{"compound": "HfTi2VSi4", "space_group": "Pmmm", "method": "MS2", "calculated band-gap energy [eV]": 0.0}
{"compound": "L21 MnNi2In", "system": "neutral antisite Ni on the Mn sublattice (Ni_Mn), 32-atom simulation cell, with respect to the elemental phases", "method": "DFT (PBE)", "defect formation enthalpy ΔHf [eV]": 0.3}
{"compound": "In6TeS2Se3", "system": "two-dimensional (2D) nanosheet", "method": "DFT (PBE)", "remark": "doubtful: the cell and its end members may not have kept one structure", "mixing energy relative to isostructural In2TeSe and In2SSe sheets [meV atom⁻¹]": -6.832}
{"compound": "GaAl2As3", "space_group": "Imm2", "system": "(100) surface plane, 8.1-Å-thick slab", "method": "PET-OMAD-S (machine-learned potential)", "specific surface energy [J m-2]": 0.7}
{"compound": "SnPtTe4", "space_group": "C2/m", "system": "(100) surface plane, 21.9-Å-thick slab", "method": "DFT (PBEsol)", "work function Φ [eV]": 4.6}
{"compound": "omega-phase hafnium", "system": "(0001) surface plane, 7.1-Å-thick slab", "method": "revPBE", "average DOS within approximately ±0.2 eV of the Fermi level [states/eV per atom]": 0.898}
{"compound": "WGeSi", "space_group": "C2/m", "system": "(001) surface plane, 12.1-Å-thick slab", "method": "PET-OMAD-S (machine-learned potential)", "specific surface energy [J m-2]": 1.6}
{"compound": "Na8TeSeO10", "space_group": "P1", "method": "DFT (PBE)", "remark": "doubtful", "harmonic mean of the directional hole effective masses [m₀]": 8.486}
{"compound": "ferrite (iron)", "system": "(001) surface plane, 8.5-Å-thick slab", "method": "DFT (r2SCAN)", "average DOS within approximately ±0.2 eV of the Fermi level [states/eV per atom]": 0.580, "spin polarization P close to the Fermi level [%]": -56.94, "maximum spin magnetic moment on a single atom [Bohr magnetons]": 3.155}
{"compound": "GeSe", "system": "sheet", "method": "DFT (PBE)", "IP [eV]": 4.5}
{"compound": "NaMoO2", "space_group": "R-3m", "method": "WC", "calculated band-gap energy [eV]": 0.0}
{"compound": "TaNbP2", "space_group": "Pc", "system": "Ge on the P site (Ge_P) (site 2 of 2), substitution level 1/16", "method": "DFT (r2SCAN)", "length of lattice vector a [Å]": 4.725, "cell length b [Å]": 4.730, "lattice parameter c [Å]": 6.182, "doped-site bond distance d_avg, averaged over the 6 nearest neighbours [Å]": 2.591, "change in cell volume per atom [%]": 0.742}